DFT results

* InZnHf4C2 (P-6m2): r2SCAN meta-GGA perceptual lightness L* 70, CIE 1976 a* coordinate 4, CIE 1976 b* coordinate -1, CIELAB chroma 5
* Ga4PdRh2La (R-3m): r2SCAN meta-GGA perceptual lightness L* 76, CIE 1976 a* coordinate 2, CIE 1976 b* coordinate 3, CIELAB chroma 4